Calculated properties

[r²SCAN] alpha-quartz silicon dioxide (#154), yttrium replacing silicon, in the q = -1 charge state (remark: such values missed their lab check): O 1s core-electron binding energy shift ΔCEBE referenced to defect-free bulk (initial-state model, mean of 4 atoms at a distance of 2.1 Å from the defect centre) = -2.42 eV, initial-state ΔEB(O 1s), defective minus perfect crystal, for a single atom 3.4 Å from the defect centre (lower signed value of 2 site types there) = -0.77 eV, initial-state O 1s core-level shift (CLS, binding-energy scale) from pristine bulk for one atom in the shell 3.4 Å from the defect center, higher in value of the shell's 2 site classes = -0.56 eV, initial-state chemical shift of the oxygen 1s binding energy for one atom 3.5 Å from the centre of the defect, referenced to the perfect lattice = -0.56 eV, initial-state O 1s core-level binding energy shift relative to the pristine crystal, averaged over 2 atoms at 3.6 Å from the defect center (lower value of 2 inequivalent site types at that distance) = -0.88 eV, initial-state O 1s core-level shift (CLS, binding-energy scale) from pristine bulk for one atom in the shell 3.6 Å from the defect center, higher in value of the shell's 2 site classes = -0.80 eV
[r²SCAN] hexagonal lanthanum(III) oxide (#164), germanium replacing lanthanum, in the q = +1 charge state (remark: such values missed their lab check): initial-state ΔEB(O 1s), defective minus perfect crystal, for a single atom 1.8 Å from the defect centre (lower signed value of 2 site types there) = 0.94 eV, average initial-state O 1s core-level shift (CLS, binding-energy scale) from pristine bulk for 3 atoms in the shell 1.8 Å from the defect center, higher in value of the shell's 2 environments = 1.06 eV, O 1s core-electron binding energy shift ΔCEBE referenced to defect-free bulk (initial-state model, mean of 3 atoms at a distance of 3.6 Å from the defect centre) = -0.26 eV
[r²SCAN] monoclinic hafnium dioxide (#14), carbon replacing oxygen, charge state -2, at the O site coordinated by 4 Hf at 2.14–2.25 Å (remark: such values missed their lab check): initial-state chemical shift of the oxygen 1s binding energy for one atom 3.3 Å from the centre of the defect, referenced to the perfect lattice = -0.51 eV, initial-state chemical shift of the oxygen 1s binding energy for one atom 3.5 Å from the centre of the defect, referenced to the perfect lattice = -0.46 eV, initial-state chemical shift of the oxygen 1s binding energy for one atom 3.6 Å from the centre of the defect, referenced to the perfect lattice = -0.35 eV, initial-state chemical shift of the oxygen 1s binding energy for one atom 4.1 Å from the centre of the defect, referenced to the perfect lattice = -0.54 eV, initial-state chemical shift of the oxygen 1s binding energy for one atom 4.3 Å from the centre of the defect, referenced to the perfect lattice = -0.63 eV
[r²SCAN] monoclinic ZrO2 (P21/c), interstitial F next to interstitial H, charge 0 (remark: such values missed their lab check): initial-state chemical shift of the oxygen 1s binding energy for one atom 3.5 Å from the centre of the defect, referenced to the perfect lattice = -0.04 eV, initial-state chemical shift of the oxygen 1s binding energy for one atom 3.6 Å from the centre of the defect, referenced to the perfect lattice = 0.04 eV, initial-state chemical shift of the oxygen 1s binding energy for one atom 4.0 Å from the centre of the defect, referenced to the perfect lattice = -0.11 eV, initial-state chemical shift of the oxygen 1s binding energy for one atom 4.3 Å from the centre of the defect, referenced to the perfect lattice = 0.18 eV, initial-state chemical shift of the oxygen 1s binding energy for one atom 5.5 Å from the centre of the defect, referenced to the perfect lattice = -0.14 eV
[r²SCAN] InGaZnO4 (IGZO) (#10), hydrogen interstitial complexed with a zinc-site vacancy, ordered rows of gallium and zinc, defect charge -1 (remark: such values missed their lab check): initial-state chemical shift of the oxygen 1s binding energy for one atom 1.4 Å from the centre of the defect, referenced to the perfect lattice = 0.71 eV, initial-state chemical shift of the oxygen 1s binding energy for one atom 2.1 Å from the centre of the defect, referenced to the perfect lattice = -1.03 eV, O 1s core-electron binding energy shift ΔCEBE referenced to defect-free bulk (initial-state model, mean of 2 atoms at a distance of 2.2 Å from the defect centre) = -1.03 eV, initial-state chemical shift of the oxygen 1s binding energy for one atom 3.0 Å from the centre of the defect, referenced to the perfect lattice = -0.90 eV
[r²SCAN] α-Al2O3 (R-3c), interstitial H, charge +1 (remark: such values missed their lab check): initial-state chemical shift of the oxygen 1s binding energy for one atom 1.0 Å from the centre of the defect, referenced to the perfect lattice = 2.40 eV, initial-state chemical shift of the oxygen 1s binding energy for one atom 1.7 Å from the centre of the defect, referenced to the perfect lattice = 0.79 eV, initial-state chemical shift of the oxygen 1s binding energy for one atom 2.1 Å from the centre of the defect, referenced to the perfect lattice = 0.48 eV, initial-state chemical shift of the oxygen 1s binding energy for one atom 2.3 Å from the centre of the defect, referenced to the perfect lattice = 0.43 eV, O 1s EB(defective) − EB(pristine), initial state only, single atom, 3rd highest value of 3 kinds of site at 2.6 Å from the defect centre = 0.36 eV, initial-state O 1s core-level shift (ΔBE) from pristine bulk for one atom in the shell 2.6 Å from the defect center, ranked 2nd of the shell's 3 site classes by decreasing value = 0.51 eV
[r²SCAN] HfZrO4 (HZO) (#7), gold replacing hafnium, polar orthorhombic phase, alternating Hf/Zr (001) layers, charge state -3 (remark: such values missed their lab check): initial-state chemical shift of the oxygen 1s binding energy for one atom 2.1 Å from the centre of the defect, referenced to the perfect lattice = 0.05 eV, initial-state chemical shift of the oxygen 1s binding energy for one atom 2.3 Å from the centre of the defect, referenced to the perfect lattice = 0.12 eV, initial-state ΔEB(O 1s), defective minus perfect crystal, for a single atom 2.4 Å from the defect centre (lower signed value of 2 site types there) = -0.94 eV, initial-state O 1s core-level shift (CLS, binding-energy scale) from pristine bulk for one atom in the shell 2.4 Å from the defect center, higher in value of the shell's 2 site classes = -0.83 eV, initial-state chemical shift of the oxygen 1s binding energy for one atom 2.6 Å from the centre of the defect, referenced to the perfect lattice = -0.89 eV, initial-state chemical shift of the oxygen 1s binding energy for one atom 2.8 Å from the centre of the defect, referenced to the perfect lattice = -0.92 eV
[r²SCAN] cubic Y2O3 (Ia-3), N on O's site next to a vacancy of O, charge +1 (remark: such values missed their lab check): initial-state chemical shift of the oxygen 1s binding energy for one atom 3.3 Å from the centre of the defect, referenced to the perfect lattice = 0.53 eV, initial-state chemical shift of the oxygen 1s binding energy for one atom 3.4 Å from the centre of the defect, referenced to the perfect lattice = 0.55 eV, initial-state ΔEB(O 1s), defective minus perfect crystal, for a single atom 3.6 Å from the defect centre (lower signed value of 2 site types there) = 0.11 eV, initial-state O 1s core-level shift (CLS, binding-energy scale) from pristine bulk for one atom in the shell 3.6 Å from the defect center, higher in value of the shell's 2 site classes = 0.40 eV, initial-state chemical shift of the oxygen 1s binding energy for one atom 4.0 Å from the centre of the defect, referenced to the perfect lattice = 0.60 eV, initial-state chemical shift of the oxygen 1s binding energy for one atom 4.1 Å from the centre of the defect, referenced to the perfect lattice = 0.50 eV
[r²SCAN] zincite (zinc(II) oxide), oxygen-site vacancy, in the q = 0 charge state (remark: such values missed their lab check): O 1s core-electron binding energy shift ΔCEBE referenced to defect-free bulk (initial-state model, mean of 6 atoms at a distance of 3.1 Å from the defect centre) = 0.02 eV, O 1s core-electron binding energy shift ΔCEBE referenced to defect-free bulk (initial-state model, mean of 6 atoms at a distance of 3.2 Å from the defect centre) = 0.01 eV, initial-state ΔEB(O 1s), defective minus perfect crystal, for a single atom 5.2 Å from the defect centre (lower signed value of 2 site types there) = -0.03 eV, initial-state O 1s core-level shift (CLS, binding-energy scale) from pristine bulk for one atom in the shell 5.2 Å from the defect center, higher in value of the shell's 2 site classes = 0.04 eV
[r²SCAN] bixbyite In2O3 (Ia-3), P on O's site, charge +1 (remark: such values missed their lab check): initial-state chemical shift of the oxygen 1s binding energy for one atom 1.7 Å from the centre of the defect, referenced to the perfect lattice = 1.40 eV, O 1s core-electron binding energy shift ΔCEBE referenced to defect-free bulk (initial-state model, mean of 2 atoms at a distance of 3.0 Å from the defect centre) = 0.12 eV, initial-state chemical shift of the oxygen 1s binding energy for one atom 3.1 Å from the centre of the defect, referenced to the perfect lattice = 0.11 eV, initial-state ΔEB(O 1s), defective minus perfect crystal, for a single atom 3.4 Å from the defect centre (lower signed value of 2 site types there) = 0.57 eV, initial-state O 1s core-level shift (CLS, binding-energy scale) from pristine bulk for one atom in the shell 3.4 Å from the defect center, higher in value of the shell's 2 site classes = 0.68 eV, O 1s core-electron binding energy shift ΔCEBE referenced to defect-free bulk (initial-state model, mean of 2 atoms at a distance of 3.5 Å from the defect centre) = 0.36 eV
[r²SCAN] anatase titania, hydrogen interstitial complexed with yttrium replacing titanium, in the q = 0 charge state (remark: such values missed their lab check): initial-state chemical shift of the oxygen 1s binding energy for one atom 1.1 Å from the centre of the defect, referenced to the perfect lattice = 0.39 eV, initial-state O 1s core-level binding energy shift relative to the pristine crystal, averaged over 2 atoms at 2.3 Å from the defect center (lower value of 2 inequivalent site types at that distance) = -0.23 eV, initial-state O 1s core-level shift (CLS, binding-energy scale) from pristine bulk for one atom in the shell 2.3 Å from the defect center, higher in value of the shell's 2 site classes = -0.19 eV, O 1s core-electron binding energy shift ΔCEBE referenced to defect-free bulk (initial-state model, mean of 2 atoms at a distance of 2.8 Å from the defect centre) = 0.01 eV, initial-state ΔEB(O 1s), defective minus perfect crystal, for a single atom 3.2 Å from the defect centre (lower signed value of 2 site types there) = -0.28 eV, initial-state O 1s core-level shift (CLS, binding-energy scale) from pristine bulk for one atom in the shell 3.2 Å from the defect center, higher in value of the shell's 2 site classes = 0.02 eV
[r²SCAN] tetragonal germanium oxide, hydrogen interstitial complexed with silicon replacing germanium, in the q = +1 charge state (remark: such values missed their lab check): initial-state chemical shift of the oxygen 1s binding energy for one atom 1.1 Å from the centre of the defect, referenced to the perfect lattice = 1.91 eV, O 1s core-electron binding energy shift ΔCEBE referenced to defect-free bulk (initial-state model, mean of 2 atoms at a distance of 1.7 Å from the defect centre) = 0.31 eV, O 1s core-electron binding energy shift ΔCEBE referenced to defect-free bulk (initial-state model, mean of 2 atoms at a distance of 2.3 Å from the defect centre) = 0.33 eV, initial-state chemical shift of the oxygen 1s binding energy for one atom 2.5 Å from the centre of the defect, referenced to the perfect lattice = 0.48 eV, initial-state chemical shift of the oxygen 1s binding energy for one atom 2.7 Å from the centre of the defect, referenced to the perfect lattice = 0.47 eV, Ge 2p core-electron binding energy shift ΔCEBE referenced to defect-free bulk (initial-state model, mean of 2 atoms at a distance of 2.9 Å from the defect centre) = 0.57 eV